First-principles data

formula & symmetry & theory & result \\
\hline
Ti₂CrCoRh₂Al₂ & P4̄m2, tetragonal & DFT (r2SCAN) & CIE L* 77; a* coordinate in CIELAB color space 0.00; b* coordinate in CIELAB colour space 0.00; CIELAB chroma C* 0.00 \\
AgZnIn & P3m1 & DFT (r2SCAN) & real relative permittivity (n² − k²) at 633 nm -21; imaginary dielectric function ε_2(633 nm) 16 \\
RuBiSb & P2₁/c, monoclinic & hybrid DFT (HSE06) & calculated band gap 0.34 eV \\
Rh₂CrGa & P4/mmm, tetragonal & DFT (r2SCAN) & unscreened Drude ħω_p 3.43 eV; smallest eigenvalue of the unscreened plasma frequency tensor 3.31 eV; position of the lowest plasmon resonance 13.67 eV; solar absorptance of an opaque sample 43 %; luminous transmittance of a 10 nm thick film 22 %; hyperbolic window width 0.00 eV \\
NiTiSnSe₃ & P2₁/m, monoclinic & r2SCAN+rVV10 & density of states at the Fermi level with spin-orbit coupling 0.13 per eV per atom \\
Zn₅Al₃ & R3̄m, rhombohedral & DFT (r2SCAN) & wavelength at the reflectance minimum 570 nm; reflectance at the local minimum of the reflection spectrum 73 % \\
Sc₃Ni₂RuGa₃ & P6̄2m, hexagonal & DFT (r2SCAN) & partial DOS of Sc 3d states at E_F per eV and Sc atom 0.61; partial DOS of Ni 3d states at E_F per eV and Ni atom 0.31; partial DOS of Ru 4d states at E_F per eV and Ru atom 0.70; partial DOS of Ga 4s states at E_F per eV and Ga atom 0.019; partial DOS of Ga 4p states at E_F per eV and Ga atom 0.53 \\
Ga₂GeTe₄ & I4̄2m, tetragonal & r2SCAN+rVV10 & partial DOS of Ga 4s states at E_F per eV and Ga atom 0.022; partial DOS of Ga 4p states at E_F per eV and Ga atom 0.016; partial DOS of Ge 4s states at E_F per eV and Ge atom 0.080; partial DOS of Ge 4p states at E_F per eV and Ge atom 0.018; partial DOS of Te 5s states at E_F per eV and Te atom 0.003; partial DOS of Te 5p states at E_F per eV and Te atom 0.11 \\